formula	system	theory	remark	result
h-boron nitride	(N_B + Vac_B) complex, at the measured lattice, charge +1, spin 1, about C2v symmetry, nucleus: B with 3 N at 1.43 to 1.47 Å, 2.51 Å from the atom with the most spin, mean of 2 alike	hybrid DFT (HSE06)	in a test radical the isotropic part was over 25% off the all-electron value	isotropic ¹¹B hyperfine coupling constant -1.31 MHz; dipolar hyperfine coupling T of ¹¹B (A∥ = a_iso + 2T) -0.53 MHz
SiCl4 on Si-terminated tetragonal MoSi2(112) with 8.1 preadsorbed Cl atoms per nm²	simulation cell of 1.24 nm² in the surface plane	r²SCAN+rVV10//rev-vdW-DF2	the same calculation in rev-vdW-DF2 missed its lab check on clean surfaces; the surface itself rearranges; the layer has a lower arrangement that the search missed; may include a further rebuilding of the surface	surface binding energy of the adsorbate, Eb (negative if bound) -0.37 eV; adsorption energy relative to that on the clean surface (positive = destabilized) 0.06 eV
amorphous In-Zn oxide (In:Zn = 1:5)	O atom (neighbours Zn at 1.89 Å (which has 4 O), Zn at 1.95 Å (4 O), Zn at 1.97 Å (4 O), Zn at 2.07 Å (4 O); 3.86 Å from the defect) at an O vacancy (charge 0; the missing O was bonded to 2 In and 2 Zn; nearest metals In at 1.5 Å, Zn at 2.0 Å, In at 2.5 Å, Zn at 2.5 Å and Zn at 3.3 Å)	HSE06 ΔSCF on r²SCAN geometries	not checked against measurements; a learned potential made the glass; includes a lasting rearrangement of the glass	oxygen 1s core-level binding energy minus its mean value in the film without defects -0.09 eV
Hf-substituted ZnO in the zinc blende structure, 2.08% of cation sites, charge-balanced by empty cation sites (2.08% of cation sites)	zero external stress, random alloy modelled by one Zn46HfO48 SQS	HSE06 on r²SCAN+rVV10 geometries	not checked against measurements	VBO vs. wurtzite phase, anion-site alignment -0.11 eV; shift of the conduction band minimum from its wurtzite-phase value, referenced to the anions -0.12 eV